* Zn4SnGeSi2As8 in P1: GGA-PBEsol density of states N(E) averaged over approximately EF ± 0.4 eV 0.119 states/eV per atom, formation energy referenced to the P1 phases of Zn2GeSiAs4 and Zn2SnSiAs4 10.16 meV atom⁻¹
* Ga5IrU in P4/mmm, Al substituting for Ga (12-fold site), 1 in 20: GGA-PBEsol density of states N(E) averaged over approximately EF ± 0.4 eV 0.834 states/eV per atom
* ZrLa6O12 in R-3: vdW-DF2 density of states N(E) averaged over approximately EF ± 0.4 eV 1.083 states/eV per atom
* Y4SbAsSe2 in P2/m, Ga substituting for As, 1 in 4: HSE density of states N(E) averaged over approximately EF ± 0.4 eV 0.271 states/eV per atom